The (010) face of Sr2Ir2Sn in C2/c (9.1 Å slab) was studied in r2SCAN+SOC, where its DOS near EF (about ±0.2 eV) equals 0.540 states/eV per atom.
A neutral fluorine-site vacancy (V_F) (site 2 of 2) in Fr2KCdF6 in I4/m (30 atoms per supercell, pure elements as reference) was studied in r2SCAN+SOC (remark: doubtful: it includes the strain energy of another functional's geometry), where its ΔEf equals 0.70 eV.
A neutral hydrogen interstitial defect (H_i) in La2Pd4GaAl3 in C222 (30 atoms per supercell, pure elements as reference) was studied in DFT (r2SCAN), where its ΔEf equals -0.08 eV.
Within hybrid DFT (HSE06), the (010) face of InGa2PSb2 in Cm (6.4 Å slab) is found to have a CBM depth below vacuum of 4.38 eV.
A neutral Se-on-Te antisite (site 1 of 3) in MgCd3SeTe3 in R3m (32-atom cell, from the pure elements) was studied in hybrid DFT (HSE06) (remark: doubtful: it includes the strain energy of another functional's geometry), where its ΔEf equals -0.41 eV.
Within hybrid DFT (HSE06), Sr substituting for Y in Y3AuAl3Ge2 in P31m (1 in 9) is found to have a DOS near EF (about ±0.4 eV) of 0.352 states/eV per atom.
Within EAM (force field), MgNi2Al in Fm-3m is found to have an atomic volume of 15.5 Å3/atom.
Pb substituting for Mg (6-fold site) in SrMg5 in P6/mmm (1.67% Pb) was studied in DFT-PBEsol, where its DOS near EF (about ±0.4 eV) equals 0.575 states/eV per atom.
MnRu5Al4 in P4/mmm was studied in DFT-PBEsol (remark: without LO-TO splitting), where its maximum zone-center phonon frequency (no LO-TO splitting) equals 350 cm-1.
The (100) face of InGa3N4 in I-42m (11.6 Å slab) was studied in HISS, where its CBM depth below vacuum equals 3.09 eV.
CaAlF6 in Fm-3m was studied in DFT-PBEsol, where its lowest zone-center optical phonon frequency (negative if imaginary) equals 43.22 cm-1.
I substituting for Se (next to 1 In) in YInSe3 in R3m (1 in 21) was studied in MACE-MPA-0+D3(BJ) (machine-learned potential), where its substitutional energy equals -0.37 eV.
A rhodium substitutional on niobium (Rh_Nb) in Nb3Ir in Pm-3n (substituted fraction x = 1/24) was studied in DFT (r2SCAN), where its DOS near EF (about ±0.4 eV) equals 0.706 states/eV per atom.
A neutral zinc-site vacancy (V_Zn) in Mg2CdZnTe4 in I-42m (32 atoms per supercell) was studied in SOGGA (remark: doubtful), where its total magnetic moment per cell equals 0.258 μB and its largest on-site spin moment equals 0.039 μB.
Within MVS, the (010) face of Hf3PTe3 in P2_1/m (5.7 Å slab) is found to have a vacuum work function of 4.46 eV.
Within DFT-PBEsol, the (110) face of MgY3Pd2CuAl2 in Amm2 (5.7 Å slab) is found to have a vacuum work function of 3.33 eV.
Within rVV10, PtTeCl2 in P-1 is found to have a ΔEf of -0.61 eV/atom.
The (100) face of Fe4Pt3Pd2 in C2/m (8.0 Å slab) was studied in hybrid DFT (HSE06) (remark: doubtful), where its spin polarization around the Fermi energy equals -32.05 %.
The (11-20) face of KIrF6 in R-3m (3.8 Å slab) was studied in hybrid DFT (HSE06), where its CBM depth below vacuum equals 6.29 eV.
The (100) face of CsAuH3 in I4/mmm (9.3 Å slab) was studied in PET-MAD-S 1.6 (machine-learned potential), where its surface energy γ equals 0.21 J m-2.
Within rVV10, an antimony substitutional on tin (Sb_Sn) in ZrSnS2Se2 in P-3m1 (substituted fraction x = 1/4) (remark: doubtful) is found to have a total magnetic moment per cell of 0.480 μB and a largest on-site spin moment of 0.058 μB.
Within rev-vdW-DF2, La substituting for Y (20-fold site) in YCuAl2 in C2/m (1 in 9) (remark: doubtful: it includes the strain energy of another functional's geometry) is found to have a substitutional energy of -0.06 eV.
Within hybrid DFT (HSE06), the (010) surface of La8AgSn2 in C2/m (8.0 Å film) is found to have a vacuum work function of 2.95 eV.
A neutral hydrogen interstitial defect (H_i) in BaSrFeO4 in Cmcm (28 atoms per supercell, pure elements as reference) was studied in hybrid DFT (HSE06) (remark: doubtful: it includes the strain energy of another functional's geometry), where its ΔEf equals -1.67 eV.